Simulation summary

A missing aluminum atom in theta-aluminium oxide (space group #12) (charge +1, spin 1, on the Al site with 4 O at a mean 1.77 Å, about C1 symmetry, nucleus: Al with 5 O at 1.79 to 1.95 Å, part of the defect, 3.49 Å from the atom with the most spin) was studied in PBEsol on HSE06 geometries (remark: the state is in doubt), where its aluminum-27 nuclear quadrupole coupling eQV_zz/h equals -8.63 MHz and its net spin within the atom's Voronoi cell equals -0.002 electrons.
the aqueous equilibrium [Mn(H2O)6]²⁺ + NH2OH ⇌ [Mn(NH2OH)(H2O)5]²⁺ + H2O (ligand, in any protonation state: hydroxylamine) was studied in ωB97M-V/SMD//B3LYP-D4 with 12 explicit outer waters (remark: this method missed its lab check; the method's mean absolute error on like measurements is 1.8 log units), where its log10 of the stability constant at 25 °C equals 1.8 and its standard free energy of reaction (ΔG°_r, 25 °C) equals -10.2 kJ mol⁻¹.
Within transition-state theory on rev-vdW-DF2//r²SCAN+rVV10, the reaction Ru(chd)(CO)3 → Ru(chd)(CO)2* + CO (Ru(chd)(CO)3 = tricarbonyl(1,3-cyclohexadiene)ruthenium) at a full inhibitor layer of bis(dimethylamino)dimethylsilane (bound by SiMe2(NMe2)2 + H* → SiC4H12N* + C2H7N; 0.7 per nm²) on methylated a-SiO2 (SiOCH model) with 2.8 Si-CH3 and 1.4 OH per nm² (1.45 nm² cell, gas at 10 Pa) (remark: not checked against measurements; a spectator ligand has slipped on or left its metal; from a constrained structure, not a true saddle; one patch of a glass that a learned potential made; the constraint may raise the top; the slab may have a lower form; the true top may be higher; with estimated vibrations) is found to have a log10 of net reaction events per site per second at 150 °C, disregarding competing reactions of -25.2, a log10 of net reaction events per site per second at 250 °C, disregarding competing reactions of -20.6 and a log10 of net reaction events per site per second at 350 °C, disregarding competing reactions of -17.5.
Within transition-state theory on optB88-vdW//r²SCAN+rVV10, the reaction Ru(tmm)(CO)3 → Ru(tmm)(CO)2* + CO* (Ru(tmm)(CO)3 = tricarbonyl(trimethylenemethane)ruthenium) at a full inhibitor layer of aniline (bound by aniline → aniline*; 1.8 per nm²) on pristine Pt(111) (1.67 nm² cell, gas at 10 Pa) (remark: not checked against measurements; from a constrained structure, not a true saddle; the inhibitors move aside, over an unknown barrier; the top may be a constrained point on the way into the layer; with estimated vibrations) is found to have a log10 of the rate constant from the adsorbed state in s⁻¹ at 250 °C of 5.8.
Within r²SCAN+rVV10, the etch step (*Ge)2(*GeBr)GeBr → the surface without it + GeBr2(g) (GeBr2 leaving, with its neighbour's Br; once the site has reacted with 1 Br2) on p(2×2) asymmetric-dimer reconstruction of bare Ge(100) (1.28 nm² cell) (remark: for the first to leave a perfect terrace) is found to have a ZPE correction to the reaction energy toward the non-interacting products of -0.08 eV.
the gas-phase dissociative ionization e⁻ + MoCpH2 → MoCpH + H⁺ + 2 e⁻ was studied in CCSD(T)//ωB97X-D3(BJ) (remark: not checked against measurements; a ground state's spin is unsure), where its thermochemical threshold at 0 K equals 16.34 eV.
Within r²SCAN+rVV10, one zirconium atom on free-standing monolayer 1H-MoS2 with a vacancy of one molybdenum and three of its sulfur neighbours (cut from the upper face) (where it lands from above, in a periodic sheet of 77 atoms) is found to have a highest occupied level relative to vacuum on the atom side of -5.93 eV and a lowest unoccupied molecular orbital (LUMO) energy with respect to the vacuum on the atom's side of the sheet of -5.64 eV.
Within PBE0-D3(BJ)//ωB97X-D3(BJ), the gas-phase dissociative ionization e⁻ + ZnMe(iBu) → ZnMe + iBu⁺ (rearranged) + 2 e⁻ (remark: not checked against measurements) is found to have a thermochemical threshold at 0 K of 9.29 eV.
Within r²SCAN+rVV10, tetragonal P42/nmc HfO2 with La substituting 6.25% of the cation sites and charge-compensating vacancies on 1.56% of the O sites (clamped to the polar phase's (001) plane at -2% biaxial strain, in its own lowest orientation, one quasi-random Hf30La2O63 cell) (remark: not checked against measurements; the tetragonal cell is distorted, and is tetragonal only on average) is found to have a mean electronic dielectric constant of 4.71.
Within LAK on r²SCAN geometries, an H atom (neighbours Ga at 1.64 Å (which has 4 O), Zn at 2.02 Å (3 O); nearest O at 2.68 and 2.77 Å) at an O vacancy holding one H (charge 0; as H on metal; the missing O was bonded to 2 Ga and 1 Zn; nearest metals Ga at 1.7 Å, Zn at 2.0 Å, Ga at 2.8 Å, Ga at 3.3 Å and Ga at 3.3 Å) in a-In–Ga–Zn–O with cation ratio In:Ga:Zn = 1:3:2 (remark: not checked against measurements; a learned potential made the glass; it may ionize in a larger cell; this form is never the stable one in HSE06) is found to have an A_iso(¹H) of 6.9 MHz, a smallest-magnitude eigenvalue of the ¹H hyperfine matrix of 5.9 MHz, a ¹H HFCC (intermediate-magnitude principal component) of 6.1 MHz and an A_max(¹H) (hyperfine principal value of largest magnitude) of 8.6 MHz.
the step Al(acac)(CH3)_ads → Al(CH3)_ads + acac_ads on the Al/Co-terminated CoAl(110) slab (acac: acetylacetonate) was studied in RPBE//rev-vdW-DF2 (remark: the program warned about an electronic state; the saddle has no imaginary mode on a rigid slab; DFT didn't follow the whole path), where its transition-state energy relative to the adsorbed reactant equals 0.88 eV.
the reaction Rh(Me-amd)(CO)2(g) + N2H4(g) → Rh(s) + 4 HCN(g) + 2 CO(g) + 9/2 H2(g) (Me-amd: N,N'-dimethylacetamidinate) was studied in RPBE//rev-vdW-DF2 (remark: this method missed its lab check, putting depositions too far uphill), where its reaction energy without zero-point or thermal corrections equals 6.41 eV, its thermodynamic driving force as ΔG of reaction at 200 °C, each gas at 1 bar equals -0.51 eV, its thermodynamic driving force as ΔG of reaction at 300 °C, each gas at 1 bar equals -1.67 eV and its thermodynamic driving force as ΔG of reaction at 400 °C, each gas at 1 bar equals -2.84 eV.